Calculations on Sb_Pb in Li2PbGeSe4 (space group I-4) (substituted fraction x = 1/4) with PBE+D3(BJ) (remark: doubtful: it includes the strain energy of another functional's geometry) yield a substitution energy of 1.43 eV.

Calculations on I substituting for Te in WVSe2Te2 (space group P-6m2) (1 in 8) with rVV10 yield a substitution energy of -0.45 eV.

Calculations on Hg_Al in ordered In0.5GaAl0.5O3 (space group R3) (substituted fraction x = 1/4) with DFT-PBE yield a substitution energy of 8.67 eV.

With DFT-PBEsol, we obtain for Pt substituting for Ir in hcp Ir (space group P63/mmc) (1 in 36) a substitution energy of 0.31 eV.

With PBEsol+D3(BJ), we obtain for S_P (next to 2 P) in HgP4 (space group P2_1/c) (substituted fraction x = 1/24) (remark: doubtful: it includes the strain energy of another functional's geometry) a substitution energy of 0.17 eV.

With DFT (LDA), we obtain for Br_Se (next to 3 W) in TaWS2Se2 (space group P3m1) (substituted fraction x = 1/8) (remark: doubtful: it includes the strain energy of another functional's geometry) a substitution energy of 0.46 eV.

With DFT-PBEsol, we obtain for vanadium incorporated on the Ti sublattice in ordered Hf0.75Ti0.25N (space group Pm-3m) (substituted fraction x = 1/4) a substitution energy of 1.65 eV.

Calculations on Zr_W (site 3 of 4) in ordered W0.5Mo0.5 (space group Pmm2) (substituted fraction x = 1/16) with rev-vdW-DF2 (remark: doubtful: it includes the strain energy of another functional's geometry) yield a substitution energy of -0.29 eV.